ZnCdSe4 [P21/c], +6.75% shear strain between [001] and [010]; HSE; calculated minimum direct band gap: 1.776 eV; strain energy: 10.08 meV per atom; shearing stress (τ): 2.097 GPa
CsHI2 [I4/mcm]; DFT-LDA (remark: without LO-TO splitting); highest Γ-point phonon frequency: 953 cm⁻¹
LaZnNb₂O₇Cl [P4/mmm]; r²SCAN; electron effective mass m*: 0.54 m₀
C₂N₂ [Pbca]; HSE06+D3 (remark: doubtful: the cell may not be fully relaxed); electron effective mass m*: 2.16 m₀
CaMn₂Sb₂ [P3̄m1]; GGA-PBEsol (remark: not the ground state); net spin moment: 1.20 μ_B/atom
V3Se [I-42m], +3% uniaxial strain along [001]; GGA-PBEsol; mean density of states in a window of roughly ±0.4 eV centred on EF: 0.947 states/eV per atom; strain energy: 7.796 meV per atom; tension-positive uniaxial stress: 5.961 GPa
Co4RhNiAl6 [Imm2], +0.5% uniaxial strain along [001]; GGA-PBEsol; net spin moment: 0.06 μ_B/atom
VMoSi₃C₅ [P3m1]; GGA-PBEsol; formation energy from the elements: 0.04 eV/atom
LiNbS₃ [R3̄]; GGA-PBEsol (remark: doubtful); static dielectric constant: 48.3
Co₄SiGe [Pmc2₁], keeping the Ru₄SiGe lattice; HSEsol; net spin moment: 1.00 μ_B/atom
MnRh₅Cu₂ [I4/mmm], (100) biaxial strain, ε = +1.6%; HSE; volume: 13.6 A^3/atom
TiCoAl [P6̄2m]; WC; net spin moment: 0.02 μ_B/atom